Simulation summary

We ran r2SCAN on HSE06 geometries on an interstitial Rh atom (Rh<sub>i</sub>) in sapphire (Al<sub>2</sub>O<sub>3</sub>) (charge +2, spin 1/2, about Ci symmetry, nucleus: O with 4 Al at 1.90 to 2.10 Å and 1 Rh at 2.01 Å, 2.01 Å from the atom with the most spin, mean of 4 alike) and found that its e²qQ/h for ¹⁷O is -3.37 MHz and its ∫(ρ↑ − ρ↓) dV over the atom's Voronoi cell is 0.009 electrons.
We ran HSE06 on r2SCAN geometries on a Ga atom (neighbours O at 1.81, 1.82, 1.85 and 1.87 Å; nearest metal Ga at 3.14 Å; 2.42 Å from the defect) at interstitial H (charge +1; as a hydroxyl; nearest metals Ga at 2.4 Å, Ga at 2.5 Å, In at 3.0 Å, Ga at 3.2 Å and Ga at 3.3 Å) in amorphous InGaO_x (In/Ga = 1/2) (remark: such values missed their lab check; a learned potential made the glass; includes a lasting rearrangement of the glass) and found that its ⁷¹Ga quadrupolar coupling constant C_Q is 9.9 MHz and its electric field gradient asymmetry parameter is 0.73.
When V_O+H near the SiO<sub>2</sub>/4H-SiC polar-face interfaces (5.0 Å into the a-SiO<sub>2</sub> from interface 1, (0001) Si face of 4H-SiC in contact with SiO<sub>2</sub>) is calculated with TASK (remark: one site in one model; shallow levels aren't counted), the most stable defect charge state at the valence-band edge of 4H-SiC is 1 e and the most stable charge state when E<sub>F</sub> lies at the CBM of 4H-SiC is -1 e.
We ran r²SCAN on an O atom (bonded to 2 In and 1 Ga; 3.41 Å from the defect) at an O vacancy holding one H (charge +1; as H on metal; the missing O was bonded to 4 In; nearest metals In at 2.0 Å, In at 2.5 Å, In at 2.6 Å, In at 3.4 Å and In at 4.2 Å) in amorphous 10:1:1 indium-gallium-zinc oxide (remark: such values missed their lab check; a learned potential made the glass) and found that its ¹⁷O quadrupolar coupling constant C_Q is 5.07 MHz and its electric field gradient asymmetry parameter is 0.62.
Experimentally, BaSnO3 (Pm-3m) has a = 4.116 Å (cubic). When BaSnO3 (space group Pm-3m) (cubic perovskite structure) is calculated with RPBE, the unit cell dimension a is 4.216 angstrom.
We ran r2SCAN on r2SCAN+rVV10 geometries on the reaction Nb-O + CH3OH → Nb-OCH3 + H-O of one molecule with one Nb-O bond in Nb<sub>2</sub>O<sub>5</sub> in the amorphous state (for cleavage of one 2.05 Å bond selected for a low transition-state energy, where the attacked Nb has 6 O neighbors and the departing O has 2 Nb neighbors, with an Nb–O–Nb angle of 135°) (remark: not checked against measurements; a learned potential made the glass; the search is unsure in glasses with a metal) and found that its encounter complex energy relative to the infinitely separated molecule and glass is -0.45 eV.
We ran r2SCAN+rVV10 on the reaction O-Sn(OMe)3* + H2O → O-Sn(OH)(OMe)2* + MeOH (co-reactant's ligand exchange; following O-H* + Sn(OMe)4 → O-Sn(OMe)3* + MeOH; the grafted Sn is bonded to two O and one OH of the surface) on β-Ga<sub>2</sub>O<sub>3</sub>(010), hydroxylated, terminal OH 5.8 nm⁻², bridging OH 5.8 nm⁻² (1.37 nm² slab cell) and found that its d_Sn-O (new bond, final state) is 1.99 angstrom.
We ran r2SCAN ΔSCF on r2SCAN+rVV10 geometries on a surface F atom (bonded to Al; 0.1 Å below the adsorbate-free surface's top heavy atom; one of 2 alike) beside intact adsorbed HF on AlN(0001), with three F for every four top Al atoms (coverage 1.00 per nm²) (remark: its lab check passed, but had no case like this; the slab has an unscreened polarization field; partly dissociated, with a bond stretched by over 18%; the slab's own field lowers the top's lines by roughly 0.55 eV against the substrate's; a bond of the surface opens) and found that its F 1s core ionization energy (relative to the vacuum level of the surface with no adsorbate, calibrated using one experimental peak) is 690.60 eV.
When an Al atom (bonded to 3 C, and to O of the surface) of intact adsorbed AlEt3 on bare MgO (100) substrate (θ = 0.71 nm⁻²) is calculated with r2SCAN on r2SCAN+rVV10 geometries, the Bader charge on Al in the ground state is 2.31 e, the final-state partial charge on Al from Bader analysis, including the charge of the core hole is 2.35 e and the change in adsorbate Bader electron population from the ground state to the core-hole state (overestimates electron transfer) is 0.20.
We ran PBEsol (partly with r2SCAN force constants) + T-matrix and Boltzmann transport on a Te substitutional (TeSi) in diamond cubic Si (neutral charge state) (remark: the same calculation in r2SCAN missed its lab check; rough, as its electronic state depends on the k-points; sensitive to a small gap between the defect's levels) and found that its threshold defect concentration (10% decrease in lattice thermal conductivity κ<sub>lat</sub>, 300 K) is 1.9e+18 per cm³ and its threshold defect concentration (50% decrease in lattice thermal conductivity κ<sub>lat</sub>, 300 K) is 4.5e+19 per cm³.
When the etch step HCl(g) → Cl (on 3 Ti) + H (on 3 Ti) (HCl breaking its H-Cl bond) on unpassivated TiN(111) terminated by Ti (lateral cell area of 0.93 nm²) is calculated with r2SCAN+rVV10 (remark: not checked against measurements; no saddle was found; r2SCAN+rVV10's magnetism here may be an artefact), the energy barrier from the start of the reaction path is 0.00 eV.
We ran r²SCAN on an H atom (neighbours Ga at 1.65 Å (which has 3 O), Ga at 1.90 Å (4 O); nearest O at 2.45 and 2.47 Å) at an O vacancy holding one H (charge -1; as H on metal; the missing O was bonded to 2 Ga and 2 Zn; nearest metals Ga at 1.6 Å, Ga at 2.1 Å, Zn at 2.4 Å, Zn at 3.3 Å and Zn at 3.4 Å) in amorphous GaZnO_x (Ga/Zn = 2/1) (remark: such values missed their lab check, which had only other elements; a learned potential made the glass; metals trap two of the electrons; includes a lasting rearrangement of the glass) and found that its ²H QCC (C_Q) is 0.062 MHz and its electric field gradient asymmetry parameter is 0.27.